First-principles data

With RPBE//rev-vdW-DF2, we obtain for MoI3* → MoI2* + I* on the Si-terminated (10-11) surface of hexagonal MoSi2 (remark: the surface itself rearranges; no saddle, as the path falls straight to the products) an energy barrier of the proposed pathway from the adsorbed reactant of 0.00 eV. Calculations on the reaction Ni(CH2CHCH2)2* → Ni(CH2CHCH2)* + CH2CHCH2* on Ni-terminated δ-Ni2Si(100) (axes b < a < c) precovered with 22.9 Ni per nm² (1.05 nm² cell) with rev-vdW-DF2 (remark: this method missed its lab check on clean surfaces' barriers; close to its periodic image, so may depend on the cell's size; an adsorbed state may be short-lived; no saddle, as the path falls straight to the products) yield an energy barrier of the proposed pathway from the adsorbed reactant of 0.13 eV. With r²SCAN+rVV10//rev-vdW-DF2, we obtain for the reaction Ir(C2H4)2(acac)* → Ir(CH3C(O)CC(CH3)O)(C2H4)2* + H* on Ir(111) precovered with 5.0 C2H5 per nm² (1.61 nm² cell, acac: acetylacetonate) (remark: the same calculation in rev-vdW-DF2 missed its lab check on clean surfaces' barriers; the barrier may be far too high, as the top wasn't joined to the reactant; no saddle, as the path falls straight to the products) an energy barrier of the proposed pathway from the adsorbed reactant of 1.94 eV. Calculations on the reaction Co(CO)3(NO)* → Co(CO)2(NO)* + CO* on Al/Co-terminated CoAl(110) precovered with 4.4 CO per nm² (0.91 nm² cell) with optB88-vdW//rev-vdW-DF2 (remark: the same calculation in rev-vdW-DF2 missed its lab check on clean surfaces' barriers; no saddle was found on the path) yield an energy barrier of the proposed pathway from the adsorbed reactant of 0.00 eV, an apparent activation energy along the proposed path, relative to the reactant in the gas phase of -2.62 eV and a ΔE_max of the proposed path (covered − clean surface, gas-phase reference) of 0.03 eV. With optB88-vdW//rev-vdW-DF2, we obtain for the reaction Zn(N(CH3)2)(C2H5)* → Zn(C2H5)* + N(CH3)2* on W(110) (remark: the same calculation in rev-vdW-DF2 missed its lab check; no saddle, as the path falls straight to the products) an energy barrier of the proposed pathway from the adsorbed reactant of 0.03 eV. With RPBE//rev-vdW-DF2, we obtain for the dissociation of adsorbed Ta(CH3)3Cl2 into adsorbed Ta(CH3)3Cl and adsorbed Cl on the Si-terminated (10-12) surface of TaSi2 precovered with 7.9 Cl per nm² (1.53 nm² cell) (remark: the surface itself rearranges; the layer rearranges into a lower form than its reference; the layer has a lower arrangement that the search missed; counts from the reactant's rearranged layer; the top may be too high, as its layer is in a higher form than the reactant's; may include a further rebuilding of the surface; no saddle was found on the path; the reactant is unbound in this method, so this means little) an energy barrier of the proposed pathway from the adsorbed reactant of 1.86 eV. Calculations on RhH(CO)4* dissociation into RhH(CO)3* and CO* on Rh(111) with 6.0 preadsorbed NH per nm² (1.01 nm² cell) with r²SCAN+rVV10//rev-vdW-DF2 (remark: the same calculation in rev-vdW-DF2 missed its lab check on clean surfaces' barriers; a bond is so stretched that an adsorbate may be little more than its pieces; the layer rearranges into a higher form than its reference, and a lower one may exist; an adsorbed state may be short-lived; it may split as it lands; no saddle, as the path falls straight to the products; the slab's lower magnetic state isn't used) yield an energy barrier of the proposed pathway from the adsorbed reactant of 0.14 eV. With optB88-vdW//rev-vdW-DF2, we obtain for the reaction Ru(dmbd)(CO)3* → Ru(CO)3* + dmbd* on Ru(10-15) precovered with 5.9 CO per nm² (1.69 nm² cell, dmbd: 2,3-dimethylbutadiene) (remark: the same calculation in rev-vdW-DF2 missed its lab check on clean surfaces' barriers; no saddle was found on the path) an energy barrier of the proposed pathway from the adsorbed reactant of 1.05 eV. Calculations on the reaction Si2H6* → 2 SiH3* on Ni/Si-terminated NiSi(111) precovered with 1.9 (EtCp) per nm² (1.54 nm² cell) with rev-vdW-DF2 (remark: this method missed its lab check on clean surfaces' barriers; the barrier may be far too high, as the top wasn't joined to the reactant; no saddle, as the path falls straight to the products) yield an energy barrier of the proposed pathway from the adsorbed reactant of 0.45 eV and a highest energy on the proposed pathway, referenced to products adsorbed on separate slabs of 1.83 eV. With rev-vdW-DF2, we obtain for dissociation of adsorbed RuO4 into RuO3* and O* on the Ru/Si-terminated (110) surface of CsCl-type RuSi at an extra Si precoverage of 14.4 nm⁻² (0.97 nm² cell) (remark: this method missed its lab check on clean surfaces' barriers; the surface itself rearranges; the layer rearranges into a higher form than its reference, and a lower one may exist; it may split as it lands; the barrier may be far too high, as the top wasn't joined to the reactant; no saddle, as the path falls straight to the products; further bonds break past the saddle) an energy barrier of the proposed pathway from the adsorbed reactant of 0.55 eV. Calculations on the reaction Cu(Me-amd)* → Cu(CH3NC(CH3)NCH2)* + H* on Al-terminated θ-CuAl2(001) precovered with 15.7 Al per nm² (1.46 nm² cell, Me-amd: N,N'-dimethylacetamidinate) with optB88-vdW//rev-vdW-DF2 (remark: the same calculation in rev-vdW-DF2 missed its lab check on clean surfaces' barriers; the surface itself rearranges; an adsorbed state may be short-lived; no saddle was found on the path) yield an energy barrier of the proposed pathway from the adsorbed reactant of 1.47 eV. Calculations on the reaction Ru(Me-amd)2(CO)2* → Ru(Me-amd)(CO)2* + Me-amd* on Al-terminated RuAl(100) precovered with 22.3 Ru per nm² (1.61 nm² cell, Me-amd: N,N'-dimethylacetamidinate) with optB88-vdW//rev-vdW-DF2 (remark: the same calculation in rev-vdW-DF2 missed its lab check on clean surfaces' barriers; an adsorbed state may be short-lived; the surface itself rearranges; the layer rearranges into a higher form than its reference, and a lower one may exist; the search may have missed a lower arrangement of the layer; no saddle, as the path falls straight to the products; the top lies below the separated reactants or products) yield an energy barrier of the proposed pathway from the adsorbed reactant of -0.05 eV. Calculations on the reaction Hf(HN(CH3)2)(N(CH3)2)3(NH)* → Hf(N(CH3)2)3(NH)* + HN(CH3)2* on Hf/N-terminated HfN(100) with RPBE//rev-vdW-DF2 (remark: no saddle was found on the path) yield an energy barrier of the proposed pathway from the adsorbed reactant of 0.17 eV. Calculations on the reaction Al(Me-amd)(C2H5)* → Al(Me-amd)* + C2H5* on Al-terminated Ni2Al3(10-11) (Me-amd: N,N'-dimethylacetamidinate) with RPBE//rev-vdW-DF2 (remark: the barrier may be far too high, as the top wasn't joined to the reactant; no saddle, as the path falls straight to the products) yield an energy barrier of the proposed pathway from the adsorbed reactant of 0.85 eV. With r²SCAN+rVV10//rev-vdW-DF2, we obtain for the elementary step MoO2(acac)2(ads) → MoO(acac)2(ads) + O(ads) on H-precovered Mo(321) (7.8 H per nm²) (1.67 nm² cell, acac: acetylacetonate) (remark: the same calculation in rev-vdW-DF2 missed its lab check on clean surfaces' barriers; the barrier may be far too high, as the path may not begin at the reactant's lowest pose; no saddle was found on the path) an energy barrier of the proposed pathway from the adsorbed reactant of 1.08 eV and an apparent activation energy along the proposed path, relative to the reactant in the gas phase of -6.08 eV. Calculations on AlI3* → AlI2* + I* over Al-terminated Al3Ta(110) in the presence of 3.6 N(CH3)2 per nm² (1.4 nm² cell) with RPBE//rev-vdW-DF2 (remark: the layer rearranges into a higher form than its reference, and a lower one may exist; it may split as it lands; no saddle, and the path may rise further; the reactant is unbound in this method, so this means little) yield an energy barrier of the proposed pathway from the adsorbed reactant of 0.95 eV.